Calculated properties

With PBEsol, we obtain for Co$_6$SnTeSe (space group I4mm, tetragonal) (no spin) an atomic volume of 13.6 Å³ per atom.